## rubidium silver gold bromide Rb₂AgAuBr₆ in I4/mmm
r2SCAN+rVV10 shifted to the HSE06 gap results
theoretical onset above band gap: 0.13 eV
onset of direct absorption at 10 per μm: 0.93 eV
direct absorption at 589 nm: 35 per μm
efficiency of an ideal solar cell 0.5 μm thick by direct absorption: 20.6 %

## NbMoBr6Cl4 in P1
r2SCAN+U+rVV10 shifted to the HSE06 gap results
theoretical onset above band gap: 0.16 eV
onset of direct absorption at 10 per μm: 2.16 eV
direct absorption at 589 nm: 8.0 per μm
efficiency of an ideal solar cell 0.5 μm thick by direct absorption: 26.2 %